Ti2NbAu (P4/mmm) by r²SCAN (remark: without LO-TO splitting) → highest Γ-point phonon frequency 263 1/cm
Mg2Pb3S5 (R-3m, no. 166), uniaxial strain ε = -2% along [1-100] by MACE-MPA-0 (machine-learned potential) (remark: without LO-TO splitting) → highest Γ-point phonon frequency 332 1/cm
gamma-TiCu (P4/nmm), +1.5% shear strain between [100] and [001] by GGA-PBEsol (remark: without LO-TO splitting) → highest Γ-point phonon frequency 311 1/cm
Ba3SrNb2O9 (P-3m1) by SevenNet-0 (machine-learned potential) (remark: without LO-TO splitting) → highest Γ-point phonon frequency 785 1/cm
CaMgAl2 (Fm-3m, no. 225) by SevenNet-l3i5 (machine-learned potential) (remark: without LO-TO splitting) → highest Γ-point phonon frequency 272 1/cm
Tl2Ga2AlAs5 (I-4m2, no. 119) by GGA-PBEsol (remark: without LO-TO splitting) → highest Γ-point phonon frequency 347 1/cm
calcium zinc oxysulfide (P63mc, no. 186), [11-20] axis strained by +1.5%, remaining dimensions unchanged by GGA-PBEsol (remark: without LO-TO splitting) → highest Γ-point phonon frequency 597 1/cm
lead metaniobate (C2/m, no. 12), -1.5% (001) biaxial strain by HSE (remark: without LO-TO splitting) → highest Γ-point phonon frequency 861 1/cm
HfSeTe (P3m1, no. 156), at 1.5 gigapascals by optB88-vdW (remark: without LO-TO splitting) → highest Γ-point phonon frequency 195 1/cm
BiInSb2S6 (Cm), at 4 GPa by r²SCAN+D3(BJ) (remark: without LO-TO splitting) → highest Γ-point phonon frequency 313 1/cm
CaScAu2Ga2 (P-3m1, no. 164), at 8 gigapascals by HSE (remark: without LO-TO splitting) → highest Γ-point phonon frequency 258 1/cm
Ge2Si (I4/mcm, no. 140) by r²SCAN (remark: without LO-TO splitting) → highest Γ-point phonon frequency 237 1/cm